DFT results

According to HSE06-D3(BJ)//r2SCAN+rVV10, the reaction PH2(tBu) → PH2* + tBu* (PH2(tBu) = (tert-butyl)phosphine) on bare Si(100), with buckled dimers (p(2×2)) (1.18 nm² cell) (remark: r2SCAN+rVV10 missed its lab check on barriers; a higher saddle may lie on the way; a lower path may exist) has an activation barrier (from the adsorbed state) of 1.79 eV and a transition-state energy (relative to the separated reactants) of -0.21 eV.

According to ωB97M-V//r2SCAN+rVV10, the etch step (*O)SiF3 + CH3F(g) → *OCH3 + SiF4(g) (CH3F breaking the last Si-O back bond; once the site has reacted with 2 HF) on α-cristobalite SiO₂(101), θ(F) = 4.9 nm⁻² (lateral cell area of 1.63 nm²) (remark: r2SCAN+rVV10 missed its lab check on barriers) has an activation barrier (from the adsorbed state) of 2.92 eV, a transition-state energy (relative to the separated reactants) of 2.50 eV, a reverse barrier (from the adsorbed products) of 2.93 eV and an overall barrier (largest rise from any state to a later one, desorption included) of 2.92 eV.

According to HSE06-D3(BJ)//r2SCAN+rVV10, the etch step (*N)2(*NH)SiBr + HF(g) → (*N)2(*NH)SiF + HBr(g) (HF replacing Br) on (0001) face of beta-Si₃N₄ carrying 6.0 NH₂ and 6.0 NH groups per square nanometer (periodic slab with a lateral area of 1.50 nm²) (remark: r2SCAN+rVV10 missed its lab check on barriers) has an activation barrier (from the adsorbed state) of 1.60 eV, a transition-state energy (relative to the separated reactants) of 0.92 eV and a reverse barrier (from the adsorbed products) of 1.70 eV.

At the rev-vdW-DF2//r2SCAN+rVV10 level, the reaction H* + H* → H2(g) (recombinative desorption) at the two atoms of one dimer (Si-H and Ge-H) on otherwise clean silicon (001)-(2×1) surface (2.36 nm² slab cell) (remark: r2SCAN+rVV10 missed its lab check on barriers; a higher saddle may lie on the way; other bonds change too; the surface rearranged as it relaxed) shows an activation barrier of 1.83 eV and a reverse barrier (from the adsorbed products) of 0.57 eV.

According to rev-vdW-DF2//r2SCAN+rVV10, the reaction C2H3O2* + H2 → AcOH + H* at a full inhibitor layer of acetic acid (bound by AcOH + OH* → C2H3O2* + H2O; 3.9 per nm²) on amorphous Ta₂O₅ surface bearing 4.7 OH groups per nm² (lateral cell area: 1.27 nm²) (remark: r2SCAN+rVV10 missed its lab check on layers' densities and losses; one patch of a glass that a learned potential made; the reference surface relaxed to a lower form; the slab has a lower form) has an activation barrier (from the adsorbed state) of 0.88 eV, a transition-state energy (relative to the separated reactants) of 0.79 eV, a reaction energy (from the separated reactants to the adsorbed products) of 0.80 eV, a reaction energy (from the separated reactants to the separated products) of 1.85 eV and a desorption energy of the gaseous product of 1.05 eV.